Calculated properties

alpha-samarium metaborate by r2SCAN -> theoretical density 4.67 g/cm³, energy above the convex hull of competing phases 9 meV/atom
Ge₄Te₃Se (R3̄m, no. 166) by r2SCAN+rVV10 -> shear elastic modulus 20 GPa, modulus of elasticity in tension 48 GPa
Ag₂GeCl₆ (P3̄1m, no. 162) by r2SCAN+rVV10 -> theoretical density 4.20 g/cm³, energy above the convex hull of competing phases 126 meV/atom, cohesive energy (E_coh) 2.84 eV atom⁻¹
LiSrAsO₄ (P6₃, no. 173) by a learned potential, harmonic, on a structure that the potential relaxed and DFT didn't -> lowest Γ-point optical phonon frequency from a machine-learned potential (negative if imaginary) 65 cm-1, ω_max(Γ) (MLIP, no LO-TO splitting) 937 cm-1, lowest phonon frequency at cell-doubling wavevectors from a machine-learning potential (negative if imaginary) 49 cm-1, largest imaginary phonon frequency from a machine-learning potential (given as negative, 0 if none) 0 cm-1, phonon ω_max (MLIP) 937 cm-1, first moment of the normalised phonon DOS from a machine-learned potential 385 cm-1
NaLa₆Pb (P4/mmm, no. 123) by PBEsol -> mean atomic volume 32.5 Å^3/atom
AgPbF₃ (Pnma, no. 62) by r2SCAN+rVV10 -> formation energy from the elements -1.93 eV atom⁻¹
Hg₂TeF₅ (C2, no. 5), wavelength: 633, thickness: 10 by r2SCAN -> redness (a*) 40, CIE 1976 colour parameter b* 21, C*ab 45, total solar absorptance of a smooth, flat surface 59 %, visible light transmittance of a film 10 nm thick 97 %, hyperbolic bandwidth 1.74 eV
Na₄Li₂GeSbS₂ (I4/mmm, no. 139) by vdW-DF3-opt2 -> theoretical density 2.92 g/cm³, energy above the convex hull of competing phases 123 meV/atom, total density of states (TDOS) at EF 0.22 per eV per atom
Ag3AsS4 (Pmn21) by GLLB-SC -> theoretical difference between the direct and fundamental band gaps (GLLB-SC) 0.00 eV
CdInGaSnP₄ (I4̄, no. 82), temperature: 300 by Boltzmann equation in r2SCAN+rVV10 -> mean phonon thermal conductivity κph at 300 K calculated using r2SCAN with van der Waals corrections 24.2 W/mK, lowest directional κL at 300 K (r2SCAN, phonon BTE) 22.90 W/mK, κph anisotropy ratio (max/min, 300 K, r2SCAN-BTE) 1.08
As₂S (Cmcm, no. 63) by r2SCAN+rVV10 -> formation energy from the elements -0.03 eV atom⁻¹
CaTa₂O₆ (calcium metatantalate) (P3̄, no. 147) by r2SCAN -> formation energy from the elements -3.25 eV atom⁻¹
Nb₆InSi (Pmna, no. 53) by r2SCAN with the coupling to phonons -> γ (r2SCAN) 54.22 mJ/(mol K²)
In₂SiTe (I4̄2d, no. 122) by HSE06 -> theoretical energy band gap 1.10 eV
Ge₃O₃N₂ (Cmc2₁, no. 36) by HSE06 -> theoretical minimum vertical gap between the valence and conduction bands 3.62 eV
Na₂PdH₄ (Cmce, no. 64) by HSE06 -> theoretical energy band gap 0.99 eV